Calculated properties

According to optB88-vdW//rev-vdW-DF2, NH₂NH on C₆H₆-precovered Mo(110) (1.7 C₆H₆/nm²) (periodic surface cell of 1.75 square nanometres) (remark: the same calculation in rev-vdW-DF2 missed its lab check on clean surfaces; the clean surface's cell may differ in width) has an adsorption energy relative to that on the clean surface (positive = destabilized) of 0.30 eV.